DFT results

With PBEsol, we obtain for interfacial diffusion of B at the W(110)/TiN(111) coincidence interface with N-terminated TiN (14:13 surface unit cells, twist angle 0.8°, in-plane strain in TiN of 0.8% and -2.2%) (remark: the same calculation in r2SCAN missed its lab check; an idealized interface) an energy change on segregation from the lowest-energy site in bulk W (negative if energetically favourable) of -1.93 eV.